Computed values

LiBiMgMoO6 (Pnma) by HSE06 -> computed electronic band gap 4.40 eV